Computed values

| crystal | space group | case | functional | remark | result |
|---|---|---|---|---|---|
| Cd2 S5 Te1 Zn4 | P3 | biaxial ε_∥ = -3%, (0001) plane | PET-OMat-S (machine-learned potential) | - | strain-induced change in total energy 15.76 meV/atom; mean in-plane stress (negative in compression) -3.701 GPa |
| C3H3BrN2O3 | P21/m | biaxial ε_∥ = -0.5%, (100) plane | r2SCAN+D3(BJ) | - | calculated minimum direct band gap 3.322 eV |
| Ba1 Mg1 O1 Sb2 Sr2 | I4mm | - | HSE06 hybrid DFT | - | calculated minimum direct band gap 1.421 eV |
| Sc6ZnS2 | P-62m | - | r2SCAN meta-GGA | - | mass density 3.853 g/cc; average nearest-neighbor distance 2.767 Å; unit-cell edge length a 7.324 Å; unit-cell edge length c 3.705 Å; average distance from the S site to its 9 nearest neighbors 2.838 Å |
| Mn3Al2B2 | Cmmm | spins alternating (001) planes | DFT (PBEsol) | - | magnetic moment per atom 0.00 μB per atom |
| Pr1 Rb1 Se2 | R-3m | at a pressure of 2 GPa | DFT (PBEsol) | doubtful | density of electronic states g(E) within roughly 0.2 eV on either side of the Fermi level 2.108 states/eV per atom |
| RbTmO2 | R-3m | - | OFR2 | - | density of electronic states g(E) within roughly 0.2 eV on either side of the Fermi level 1.696 states/eV per atom; mean Fermi velocity ⟨v_F⟩ 0.327 10⁵ m/s; spin polarisation near the Fermi level -100 %; maximum local spin moment 1.801 μ_B |
| Ge1 Hf1 Ru4 Zn2 | P4/mmm | - | PBEsol+DMFT | - | largest local d moment surviving at long times in the paramagnet 0.159 μ_B; largest instantaneous d-electron local moment 1.445 μ_B; quasiparticle mass renormalisation 1.228 |
| C17H15AsO4 | P1 | - | r2SCAN+D3(BJ)-ATM | - | enthalpy of formation -0.19 eV atom⁻¹ |
| Al1 Co3 Mn5 Nb3 | P3m1 | - | DFT (PBEsol) | - | elastic tensor component C33 399.2 GPa; elastic tensor component C44 84.77 GPa; Poisson's ratio from the Hill-averaged bulk and shear moduli 0.328; longitudinal sound velocity v_l (polycrystalline) 6.735 km s⁻¹; transverse elastic wave velocity in the polycrystal 3.406 km s⁻¹; elastic-constant Debye temperature T_D 493.0 K |
| ordered AlAs0.875Sb0.125 | I-42m | - | MACE-MPA-0 (machine-learned potential) | without LO-TO splitting | top zone-centre optical mode 348 cm⁻¹ |
| O8 Si3 Zr1 | Cmmm | - | DD-PBE0 | - | calculated electronic band gap 5.47 eV |